Computed values

Cs4TlICl4 [I4/m] was studied in PET-OMat-S (machine-learned potential), where its formation energy equals -1.83 eV/atom. HfAuCuIn [F-43m] was studied in HSE06, where its density of states within about 0.2 eV of the Fermi level equals 0.278 states/eV per atom and its mean Fermi velocity equals 8.614 10⁵ m/s. La2YScO6 [R3] was studied in rVV10 (remark: doubtful: it includes the strain energy of another functional's geometry), where its formation energy equals -3.66 eV/atom. HfGaS [P4/nmm] was studied in r2SCAN-L, where its calculated band gap equals 0.00 eV.